When Li2NaTaS4 (P-42m) (+4.5% biaxial strain in the (001) plane) is calculated with r²SCAN+D3(BJ), the calculated electronic band gap is 3.50 eV.